Computed values

According to GGA-PBE, CoRu (Cmmm) has a mean atomic volume of 12.9 A^3/atom.

According to r²SCAN, Pd6ZrGe3Si3 (P-6m2) has a formation energy of -0.36 eV per atom.

According to HSE, Zn2Mg3O5 (R-3m) (at 2 GPa) has a calculated E_g^dir of 4.078 eV.

According to r2SCAN+SOC, CdHgSTe (P3m1) (-0.5% uniaxial strain along [0001]) has a mean atomic volume of 30.2 A^3/atom.

According to GGA-PBE, rhombohedral Sb (remark: doubtful: the k-mesh, or the interpolation on it, may be too coarse) has a DOS within ~0.2 eV of E_F of 0.063 states/eV per atom, a directionally averaged bare plasma frequency of 2.022 eV, a Drude plasma frequency for light polarized in the basal plane of 2.046 eV, an intraband plasma frequency ω_p (E ∥ c) of 1.972 eV, a bulk resistivity × MFP, directional mean of 98.86 10⁻¹⁶ Ω m² and a ρ_0λ within the basal plane of 100.2 10⁻¹⁶ Ω m².

At the GGA-PBEsol level, CoMnSeTe (P3m1) shows a unit-cell parameter a of 3.743 Å, a lattice constant c of 5.574 Å, a density ρ of 7.867 g cm⁻³, an average nearest-neighbor distance ⟨d_NN⟩ of 2.516 Å, a shortest Co–X distance (X in the first shell) of 2.467 Å and a longest Co–X distance (X = first-shell neighbor) of 2.608 Å.

According to LAK, fcc Ir has a bulk elastic modulus of 323 GPa. Experimentally, it has a bulk modulus of 355 GPa (fcc, 300 K).

At the GGA-PBE level, MoGeSi (I4mm) shows a formation energy of -0.22 eV per atom.

At the r2SCAN+D3(BJ) level, MoW3S4Te4 (Pm) shows a formation energy of -0.50 eV per atom.

According to GGA-PBE, AlLu2LaO6 (P3m1) has an electron band mass of 0.49 m_e.

According to MACE-MPA-0 (machine-learned potential), In3P2As (Imm2) has a mean atomic volume of 27.6 A^3/atom.

At the r²SCAN level, IrCo3Si8 (C2/m) shows a DOS within ~0.4 eV of E_F of 0.319 states/eV per atom.